Computed values

## electron-impact ion-pair formation from gas-phase BF₂Br giving BFBr⁺ and F⁻
r2SCAN-D4//ωB97X-D3(BJ) results
remark: not checked against measurements
thermochemical threshold energy at 0 K: 11.56 eV

## the gas-phase dissociative ionization e⁻ + CF3CF2CH3 → CF3CF2CH2 + H⁺ + 2 e⁻, parent molecule: 1,1,1,2,2-pentafluoropropane
ωB97M-V//ωB97X-D3(BJ) results
thermochemical threshold energy at 0 K: 17.93 eV

## single gas-phase pair of neutral Ag and Tl atoms, collision treated classically, repulsive wall only, lowest state found, as a function of relative translational energy
scalar-relativistic r2SCAN results
remark: not checked against measurements
momentum-transfer cross section (at 100 eV): 5.81 Å²
momentum-transfer cross section (at 300 eV): 3.80 Å²
momentum-transfer cross section (at 1000 eV): 2.18 Å²
momentum-transfer cross section (at 3000 eV): 1.22 Å²

## TiSi2 (Fddd), O trapped at a vacancy of Si, O next to 1 Si and 2 Ti
r2SCAN results
shortest O-Si distance: 1.74 Å
shortest O-Ti distance: 1.91 Å
distance of O from the nearest ideal Si site (a vacated one): 1.29 Å